Calculated properties

crystal	space group	method	remark	energy of formation [eV/atom]
nickel palladium tin antimonide Ni₆Pd₂Sn₃Sb	Pmm2	vdW-DF-cx	doubtful: it includes the strain energy of another functional's geometry	-0.1